Gd$_{4}$O$_{4}$SeS in C2/m, #12 / RS-DDH / net magnetization 2.80 μB/atom
RbCrF6 in R-3, -3.6% biaxial strain in the (0001) plane / optPBE-vdW / net magnetization 0.12 μB/atom
KSmTe$_{2}$ in R$\bar{3}$m, #166 / DFT-r2SCAN / net magnetization 1.25 μB/atom
TiCo$_{5}$ in Cmmm, #65, on the lattice of TiIr5 / DFT (LDA) (remark: doubtful) / net magnetization 1.06 μB/atom
Ti$_{3}$RuCd$_{2}$ in P4/mmm, #123 / DFT-r2SCAN / net magnetization 0.02 μB/atom
AgCoP in P4/nmm, #129 / DFT-PBEsol / net magnetization 0.15 μB/atom
RhNiCu in P4mm / DFT (LDA) / net magnetization 0.24 μB/atom
nickel metasilicate (NiSiO$_{3}$) in R$\bar{3}$, #148 / PBEsol+U+SOC / net magnetization 0.40 μB/atom
Na2Rh in Fm-3m, at 1 GPa / SCAN / net magnetization 0.33 μB/atom
CaRuO$_{4}$ in I4$_{1}$/a, #88, -0.5% biaxial strain in the (001) plane / DFT-PBEsol / net magnetization 0.00 μB/atom
Gd$_{3}$GaO in Pm$\bar{3}$m, #221, -2.4% uniaxial strain along [001] / HSE12s (remark: not the ground state) / net magnetization 4.52 μB/atom
Co6Zn3Sn2Pb in Immm / TM / net magnetization 0.23 μB/atom
L12 Fe$_{3}$Ga / DFT-HSE06 / net magnetization 2.02 μB/atom
MnPt$_{2}$ in Immm, #71 / TPSS (remark: not the ground state) / net magnetization 1.27 μB/atom
AgMn2GaTe4 in I-42m / DFT-HSE06 (remark: not the ground state) / net magnetization 1.25 μB/atom
Fe$_{7}$Ga in I4/mmm, #139, +3% biaxial strain in the (110) plane, other dimensions held / AM05 / net magnetization 2.13 μB/atom
AuO$_{2}$F$_{6}$ in P$\bar{1}$, #2, at 4 GPa / B3LYP / net magnetization 0.11 μB/atom
Au$_{2}$NiIn in I4/mmm, #139, on the lattice of Au2AgIn / DFT-r2SCAN / net magnetization 0.00 μB/atom
VZnBr$_{4}$ in C2/m, #12 / rVV10 (remark: not the ground state) / net magnetization 0.50 μB/atom
copper metavanadate (CuV$_{2}$O$_{6}$) in P$\bar{1}$, #2, +1% uniaxial strain along [001], other dimensions held / SCAN+rVV10 / net magnetization 0.11 μB/atom
ordered CuSn$_{0.5}$Si$_{0.5}$O$_{3}$ in Pmm2, #25, +0.75% shear strain between [100] and [010] / DFT-r2SCAN (remark: not the ground state; doubtful: it relaxed to a cell whose proportions differ from the given one's by over 8%) / net magnetization 0.20 μB/atom
Sr$_{2}$FeO$_{3}$ in Immm, #71 / DFT-HSE06 / net magnetization 0.67 μB/atom
VWS₂Te₂ in P3m1 / DFT-r2SCAN / net magnetization 0.17 μB/atom
B2 CoTi in Pm-3m / DFT-PBEsol / net magnetization 0.34 μB/atom